Compound, Symmetry, System, Functional, Remark, Result
ordered In0.5Ga0.5Sb0.75P0.25, "R3m, #160", +4.5% [11-20] uniaxial strain, r²SCAN+D4, doubtful, E_strained − E_unstrained 12.27 meV/atom
SiO2, Ama2, +2% biaxial strain in the (100) plane, PBEsol, -, E_strained − E_unstrained 1.711 meV/atom; average in-plane stress (σxx + σyy)/2 (tensile > 0) 1.240 GPa
Cd2ZnSTe2, "Imm2, #44", -1% equibiaxial strain in (001), PET-OMat-S+D3(BJ) (machine-learned potential), -, E_strained − E_unstrained 0.787 meV/atom; average in-plane stress (σxx + σyy)/2 (tensile > 0) -0.460 GPa
CsCl-type LuIr, -, +0.5% equibiaxial strain in (001), PET-OMat-S (machine-learned potential), -, E_strained − E_unstrained 0.549 meV/atom; average in-plane stress (σxx + σyy)/2 (tensile > 0) 0.932 GPa
GeSb2SeTe3, -, "2D sheet, +4% equibiaxial in-plane strain", optB88-vdW, -, "E_strained − E_unstrained 22.00 meV/atom; average in-plane stress σ2D (+ tensile, − compressive) 3.588 N/m"
MnFePtCo9, "P3m1, #156", +2% equibiaxial strain in (0001), SevenNet-0 (machine-learned potential), -, E_strained − E_unstrained 8.634 meV/atom; average in-plane stress (σxx + σyy)/2 (tensile > 0) 5.936 GPa
GeSe, -, "2D sheet, uniaxial strain εyy = -2%, y in-plane and ⊥ shortest lattice vector", PBEsol, -, "E_strained − E_unstrained 1.552 meV/atom; σ2D (uniaxial, tensile positive) -0.577 N/m"
Pb3ZrNb2O9, P4/mmm, -2% biaxial strain in the (001) plane, PET-OMat-S (machine-learned potential), -, E_strained − E_unstrained 12.51 meV/atom; average in-plane stress (σxx + σyy)/2 (tensile > 0) -7.359 GPa
FeCoB2, "Pmc2_1, #26", +2.4% [001] uniaxial strain, MACE-MPA-0 (machine-learned potential), -, E_strained − E_unstrained 3.498 meV/atom; stress along the uniaxial loading direction (positive for tension) 5.883 GPa
PdPtAsI, -, "2D sheet, +2% equibiaxial in-plane strain", PET-OMAD-S (machine-learned potential), -, "E_strained − E_unstrained 9.104 meV/atom; average in-plane stress σ2D (+ tensile, − compressive) 2.050 N/m"
marcasite-type RuAs2, -, +0.8% equibiaxial strain in (001), PBEsol, -, E_strained − E_unstrained 2.644 meV/atom; average in-plane stress (σxx + σyy)/2 (tensile > 0) 3.373 GPa
GeSi3, P-4m2, -1.5% biaxial strain in the (001) plane, PET-OMat-S (machine-learned potential), -, E_strained − E_unstrained 4.608 meV/atom; average in-plane stress (σxx + σyy)/2 (tensile > 0) -2.380 GPa
CsCl-type SiRu, -, +1.6% equibiaxial strain in (001), PET-OMat-S (machine-learned potential), -, E_strained − E_unstrained 10.79 meV/atom; average in-plane stress (σxx + σyy)/2 (tensile > 0) 8.373 GPa
ordered Cs0.5K0.5Cl0.5I0.5, "R3m, #160", +2.25% shear deformation between [1-100] and [0001], PET-MAD-S 1.6 (machine-learned potential), -, E_strained − E_unstrained 0.750 meV/atom; shear stress component 0.253 GPa
SnWO5, "Pmn2_1, #31", -2.4% [001] uniaxial strain, PET-OMat-S (machine-learned potential), doubtful, E_strained − E_unstrained 4.179 meV/atom; stress along the uniaxial loading direction (positive for tension) -3.847 GPa
ordered In0.5Ga0.5As0.5Sb0.5, "P3m1, #156", +1.5% shear deformation between [0001] and [1-100], PBEsol, -, E_strained − E_unstrained 0.438 meV/atom; shear stress component 0.331 GPa